First-principles data

## fluorinated α-Al2O3(0001) with 10.2 F/nm², ligand transfer F* + Al(CH3)3 → CH3* + AlF(CH3)2, which hands CH3 to a top Al atom (originally bonded to 2 O and 2 F; already with 2 CH3 in place of as many F), surface unit cell of 1.37 nm²
r²SCAN+rVV10 results
remark: the starting surface has a lower form
r(C-Al) at the TS, bond formed: 2.01 Å
r(Al-F) at the TS, bond formed: 2.30 Å
Al-C separation at the saddle point (bond broken in the reaction): 2.99 Å
lower bound on ν‡, the imaginary frequency at the saddle point: 96 1/cm